Computed values

MnCu3 (space group P4/mmm) was studied in r²SCAN, where its total magnetic moment per atom equals 0.00 μB per atom.
Within r²SCAN, Zr5Ni4P4 (space group I4/m) is found to have a total magnetic moment per atom of 0.00 μB per atom.
Within r²SCAN+rVV10, Zr2BeGeTe (space group P-6m2) is found to have a total magnetic moment per atom of 0.00 μB per atom.
BN (space group P63/mmc) was studied in HSE, where its total magnetic moment per atom equals 0.00 μB per atom.
Within r²SCAN, Sr2ZrTiB4O12 (space group No. 2) is found to have a total magnetic moment per atom of 0.00 μB per atom.
Within r²SCAN, Ag3Li2 (space group No. 139) is found to have a total magnetic moment per atom of 0.00 μB per atom.
MoW3Se8 (space group No. 187) was studied in vdW-DF-cx, where its total magnetic moment per atom equals 0.00 μB per atom.
RhLiGeO4 (space group No. 74) was studied in r²SCAN, where its total magnetic moment per atom equals 0.00 μB per atom.
Within HSE, Be2Zn3S5 (space group No. 4) is found to have a total magnetic moment per atom of 0.00 μB per atom.
Within r²SCAN, Ga2Rh3Ca (space group No. 191) is found to have a total magnetic moment per atom of 0.00 μB per atom.
Within rev-vdW-DF2, 2H-tungsten(IV) sulfide is found to have a total magnetic moment per atom of 0.00 μB per atom.
Y4C3 (space group No. 220) was studied in HSE, where its total magnetic moment per atom equals 0.00 μB per atom.
SiO4Se (space group No. 33) was studied in r²SCAN+rVV10, where its total magnetic moment per atom equals 0.00 μB per atom.
rhombohedral bismuth(III) iodide was studied in r²SCAN+rVV10, where its total magnetic moment per atom equals 0.00 μB per atom.
Within GGA-PBEsol, TiNbV3Mo (space group R3m) is found to have a total magnetic moment per atom of 0.00 μB per atom.
Mn2LuPbTe8 (space group No. 99) was studied in GGA-PBEsol, where its total magnetic moment per atom equals 0.00 μB per atom.